Ni3GeSi2(001) surface (Pmmn, no. 59), 14.3 Å film
functional: DFT (PBE)
WF: 4.1 eV

WMoTe4, tantalum atom occupying a molybdenum lattice site (Ta_Mo) in a sheet, 25% Ta
functional: DFT (PBE)
WF: 4.6 eV

Ti4AgCu(110) surface (P4/mmm, no. 123), 4.1 Å film
functional: DFT (PBEsol)
WF: 3.9 eV

tetragonal WSi2 (I4/mmm), (001) surface, 11.7 Å film
functional: rev-vdW-DF2
WF: 4.7 eV
lab value: WSi2 (I4/mmm): work function = 4.7 eV (approximate mid-value of reported values)

BaMn2P2, (101)-oriented slab, about 7 Å thick
functional: DFT (PBEsol)
WF: 4.0 eV

hcp copper(0001) surface (P63/mmc, no. 194), 10.3 Å film
functional: r2SCAN meta-GGA
WF: 4.8 eV
lab value: Cu (phase not stated): work function = 4.65 eV (polycrystal or average over low-index faces)

FeNiB2(010) surface (Amm2, no. 38), 8.6 Å film
functional: DFT (PBEsol)
WF: 4.8 eV

TaNiSi2 (Pmn21), (100) surface, 4.1 Å film
functional: DFT (PBE)
WF: 4.4 eV